{"formula": "*HCOOH → *CHOH + *O on CH3*-precovered Ru(0001), 5.9 CH3* nm⁻²", "case": "simulation cell of 1.02 nm² in the surface plane", "xc": "RPBE//rev-vdW-DF2", "activation barrier from the adsorbed reactant [eV]": 1.19, "energy of the transition state less that on the clean surface, both relative to the gas [eV]": 0.50}
{"formula": "CF3CO* dissociation to CCF3* + O* at the (100) surface of rhodium", "xc": "rev-vdW-DF2", "remark": "this method missed its lab check", "activation barrier from the adsorbed reactant [eV]": 1.03}
{"formula": "the reaction IrCp(CO)2* → Ir(cyclo[CCHCHCHCH])(CO)2* + H* on Ir(211) precovered with 5.5 H per nm²", "case": "1.82 nm² cell", "xc": "r2SCAN+rVV10//rev-vdW-DF2", "remark": "the same calculation in rev-vdW-DF2 missed its lab check on clean surfaces' barriers; an adsorbate's ring lies on the surface, and has nearly left its metal", "activation barrier from the adsorbed reactant [eV]": 0.72}
{"formula": "reaction MoH2Cp2* → MoH2(cyclo[CCHCHCHCH])(Cp)* + H* on Mo(110) precovered with 11.4 H per nm²", "case": "simulation cell of 1.75 nm² in the surface plane", "xc": "r2SCAN+rVV10//rev-vdW-DF2", "remark": "the same calculation in rev-vdW-DF2 missed its lab check on clean surfaces' barriers; an adsorbate's ring lies on the surface, and has nearly left its metal; an adsorbed state may be short-lived; the barrier may be far too high, as the path may not begin at the reactant's lowest pose", "activation barrier from the adsorbed reactant [eV]": 1.19}
{"formula": "H2O* → OH* + H* on Al/Cu-terminated θ-CuAl2(101)", "xc": "rev-vdW-DF2", "remark": "this method missed its lab check", "activation barrier from the adsorbed reactant [eV]": 0.42, "energy of the transition state relative to the gas-phase reactant [eV]": -0.14}
{"formula": "the reaction Co(iPr-amd)2* → Co(iPr-amd)* + iPr-amd* on Si-terminated CoSi2(111) precovered with 4.0 CH3 per nm²", "case": "1.49 nm² cell, iPr-amd: N,N'-diisopropylacetamidinate", "xc": "optB88-vdW//rev-vdW-DF2", "remark": "the same calculation in rev-vdW-DF2 missed its lab check on clean surfaces' barriers; the surface itself rearranges; the program warned about an electronic state; a lower path may have been missed; DFT didn't follow the whole path", "activation barrier from the adsorbed reactant [eV]": 1.86, "energy of the transition state relative to the gas-phase reactant [eV]": 0.15}
{"formula": "surface reaction CHCC* → CCC* + H* over η2-CuAl(001) (Al/Cu termination, b < c < a setting)", "xc": "RPBE//rev-vdW-DF2", "activation barrier from the adsorbed reactant [eV]": 2.35}